| Formula | Case | Method | Remark | C 1s core-level shift relative to C bonded to O and 2 C in gas-phase Hacac (heavy-atom neighbors at 1.25, 1.43 and 1.50 Å) [eV] |
|---|---|---|---|---|
| (101) face of alpha-cristobalite SiO2 with 2.4 O-bound trimethylsilyl groups and 2.4 OH groups per square nanometre | C atom (in C5H8O2; bonded to 2 C and O) of reacted acetylacetone (enol) (turned into C6H11O2 (with CH3 from the slab, on Si)), θ = 0.61 nm⁻² | PBEsol ΔSCF on r²SCAN+rVV10 geometries | not checked against measurements; one of several forms of this termination; other products may be lower | -2.15 |